Computed values

Formula	Case	Functional	Cd–F bond length (avg.) [Å]	Mean Cd–O(H2O) bond length [Å]	Number of solute–outer water hydrogen bonds with the solute as donor	Number of H-bonds accepted by the solute from the outer waters
[CdF4(H2O)2]2- (solvent: water)	oct., spin mult. 1	B3LYP-D4/C-PCM with 12 explicit outer waters	2.260	2.398	4	11